First-principles data

Q: What does a mean-field microkinetic model on r2SCAN+rVV10//rev-vdW-DF2 (worse than guessing on published processes) give for thermal ALD of Ni2Si on Ni-terminated δ-Ni2Si(100) (axes b < a < c) from Ni(dmap)2, then SiH4, then H2 (doses: 10 Pa for 2 s then 100 Pa for 10 s then 100 Pa for 10 s, with 5 s purges, dmap: 1-dimethylamino-2-propoxide) (remark: this model missed its lab check; growth from the precursor alone may be false; the model has no sink for the precursor's carbon, so any that stays limits growth; saturation is unsure, as dense layers rebuild the surface; no growth of Ni2Si, with solid Si3N4 favoured; that may be false, as this functional puts deposition too far uphill; not yet steady)?
A: The net Ni growth per cycle at 100 °C is 0.0070 atoms/nm² and the net Si growth per cycle at 100 °C is 0.014 atoms/nm².

Task: estimate the a mean-field microkinetic model on optB88-vdW//rev-vdW-DF2 (worse than guessing on published processes) result for thermal atomic layer deposition of NiSi on Ni/Si-terminated NiSi(111) using Ni(Me-amd)2 followed by SiH$_2$Cl$_2$ (doses: 10 Pa for 2 s then 100 Pa for 10 s, with 5 s purges, Me-amd: N,N'-dimethylacetamidinate) (remark: this model missed its lab check; growth from the precursor alone may be false; the precursor already loosens a ligand as it lands; the model has no sink for the precursor's carbon, so any that stays limits growth; unlimited, CVD-like growth from an endless supply of gas, off the film's composition, with solid C favoured).
Answer: net Ni growth per cycle at 300 °C 5.7 atoms/nm² and net Si growth per cycle at 300 °C 0.00 atoms/nm²

Q: What does a mean-field microkinetic model on r2SCAN+rVV10//rev-vdW-DF2 (worse than guessing on published processes) give for thermal ALD of NiSi2 on Si-terminated NiSi2(111) from Ni(iPr-dad)2, then SiH4 (doses: 10 Pa for 2 s then 100 Pa for 10 s, with 5 s purges, iPr-dad: 1,4-diisopropyl-1,4-diazabutadiene) (remark: this model missed its lab check; growth from the precursor alone may be false; the model has no sink for the precursor's carbon, so any that stays limits growth; no growth of NiSi2, with solid SiC favoured; that may be false, as this functional puts deposition too far uphill; not yet steady)?
A: The net Ni growth per cycle at 300 °C is 0.00 atoms/nm² and the net Si growth per cycle at 300 °C is 0.00 atoms/nm².